Calculated properties

Task: estimate the r2SCAN+rVV10 result for hexafluoroacetylacetone (enol) adsorbed on dried amorphous SiO2, with strained, exposed Si and 1.4 free OH per nm² (coverage 0.69 per nm², intact) (remark: one small patch, and a learned potential made the glass; the surface is metastable, as it has a lower form; at best metastable, as a reacted form is lower in r2SCAN+rVV10).
Answer: d_min(H···O) for O-H···O hydrogen bonds donated by the surface 1.99 Å, largest C-F bond length change, adsorbed minus free molecule 0.017 Å and largest O-H bond length change, adsorbed minus free molecule -0.012 Å